Calculated properties

crystal	symmetry	system	functional	result
monoclinic U2Re2C3	#12	wavelength: 633, thickness: 10	DFT (r2SCAN)	⟨σ_abs⟩/V over the 400–700 nm band for a small sphere in H₂O 12.0 μm² per μm³; ⟨σ_abs⟩/V over the 700–1350 nm band for a small sphere in H₂O 4.0 μm² per μm³; average interband ε2 from 800 to 2500 nm 37.8
hexagonal Ru2Ir	#194	wavelength: 633, thickness: 10	DFT (PBEsol)	⟨σ_abs⟩/V over the 400–700 nm band for a small sphere in H₂O 6.2 μm² per μm³; ⟨σ_abs⟩/V over the 700–1350 nm band for a small sphere in H₂O 1.8 μm² per μm³; average interband ε2 from 800 to 2500 nm 84.5
famatinite Cu3SbS4	#121	-	DFT (r2SCAN)	⟨σ_abs⟩/V over the 400–700 nm band for a small sphere in H₂O 9.3 μm² per μm³
monoclinic NaAl4W3Re4O27	#7	-	DFT (r2SCAN)	⟨σ_abs⟩/V over the 400–700 nm band for a small sphere in H₂O 11.1 μm² per μm³
orthorhombic Bi8Te	#62	wavelength: 633, thickness: 10	r2SCAN+rVV10	⟨σ_abs⟩/V over the 400–700 nm band for a small sphere in H₂O 7.1 μm² per μm³; ⟨σ_abs⟩/V over the 700–1350 nm band for a small sphere in H₂O 1.7 μm² per μm³; average interband ε2 from 800 to 2500 nm 71.4
cubic Y4BiTe3	#221	wavelength: 633, thickness: 10	DFT (PBEsol)	⟨σ_abs⟩/V over the 400–700 nm band for a small sphere in H₂O 14.6 μm² per μm³; ⟨σ_abs⟩/V over the 700–1350 nm band for a small sphere in H₂O 17.6 μm² per μm³; average interband ε2 from 800 to 2500 nm 3.8
rhombohedral La4TiNb4O15	#167	wavelength: 633, thickness: 10	DFT (r2SCAN)	⟨σ_abs⟩/V over the 400–700 nm band for a small sphere in H₂O 18.5 μm² per μm³; ⟨σ_abs⟩/V over the 700–1350 nm band for a small sphere in H₂O 25.6 μm² per μm³; average interband ε2 from 800 to 2500 nm 11.4